Simulation summary

| crystal | functional | interface separation energy [J/m^2] | minimum interfacial distance [Å] | interface dipole potential step ΔV [eV] |
|---|---|---|---|---|
| Ta₂O₅(100) (C2/c) covered by KErS₂(101̄4) (R3̄m) | r2SCAN+rVV10 | 0.700 | 2.32 | -0.828 |
| HfO₂(010) (Pbca) covered by MnS(100) (Fm3̄m) | r2SCAN+rVV10 | 1.79 | 2.02 | -0.744 |